First-principles data

Formula & Case & Method & Remark & Result \\
\hline
Si(100) 2×1 with both atoms of every dimer bearing one H & etch step H2O2(g) → H2O (near the surface, with no covalent bond to it) + O (on its neighbour Si and the site's own Si), with the surface's Si-Si (the named bond) parted (the first reaction of H2O2 near the Si-Si back bond of (*Si)SiF3; once the site has reacted with 2 HF), lateral cell area of 1.18 nm² & RPBE//r2SCAN+rVV10 & not checked against measurements & adsorption energy of the reactant in the initial state, negative when bound 0.13 eV; energy of reaction, separated reactants to product -4.85 eV \\
α-quartz SiO2(0001) with 9.7 F per nm² & etch step (*O)2SiF2 + ClF3(g) → (*O)SiF3 + *OClF2 (ClF3 breaking the Si-O back bond), lateral cell area of 1.44 nm² & HSE06-D3(BJ)//r2SCAN+rVV10 & not checked against measurements & adsorption energy of the reactant in the initial state, negative when bound -0.21 eV \\